Computed values

formula; symmetry; case; functional; remark; result
hexagonal Ti4AuInC2; P-6m2, #187; Al at the In position, 1 in every 4 substituted; r2SCAN; -; substitution energy E_sub 0.01 eV
monoclinic In2Ga2N3As; Cm, #8; neutral F interstitial defect, 32-atom supercell; r2SCAN; -; largest displacement of a host atom 0.143 angstrom
Ba2HgO2Br2; C2/m; (010) surface, 8.5 Å film; mBEEF; doubtful: it includes the strain energy of another functional's geometry; surface energy σ 0.42 J/m^2
orthorhombic Zr3IrN; Cmcm, #63; neutral Zr antisite on the Ir site, 30-atom supercell; HSEsol; -; average DOS within approximately ±0.4 eV of the Fermi level 0.443 states/eV per atom
monoclinic Ta2W3MoN6; Cm, #8; -; HSE06; -; average DOS within approximately ±0.4 eV of the Fermi level 0.384 states/eV per atom
Sc2Ru12P7; P-6; Se substituting for P (7-fold site), 1 in 14; BLYP; -; average DOS within approximately ±0.4 eV of the Fermi level 0.491 states/eV per atom
orthorhombic LaNi2Al5; Immm, #71; -; HSE06; -; average DOS within approximately ±0.4 eV of the Fermi level 0.272 states/eV per atom
tetragonal Nb2Se; P4/nmm, #129; 2D form, 3-layer slab; r2SCAN+D3(BJ); -; average DOS within approximately ±0.2 eV of the Fermi level 0.578 states/eV per atom
tetragonal Pt2Pd3; I4/mmm, #139; neutral Pd vacancy (next to 4 Pd and 8 Pt), 25-atom supercell, Pd-rich conditions; HSE06; doubtful: it includes the strain energy of another functional's geometry; ΔEf 1.07 eV
trigonal MgZrSb2 (10-10) surface; P-3m1, #164; 3.5 Å thick; PBEsol; -; surface energy σ 0.99 J/m^2
rhombohedral TiTaZnC (11-20) surface; R3m, #160; 7.7 Å thick; r2SCAN; -; average DOS within approximately ±0.2 eV of the Fermi level 0.584 states/eV per atom
CuInSbS4; Imma; -; PET-OMat-S (machine-learned potential); -; formation energy -0.33 eV atom⁻¹